Calculated properties

According to HSE, YScS4 (#2) (remark: doubtful: it includes the strain energy of another functional's geometry) has an excess enthalpy over a mechanical mixture of C2/m YS2 and C2/m ScS2 of 13.22 meV/atom.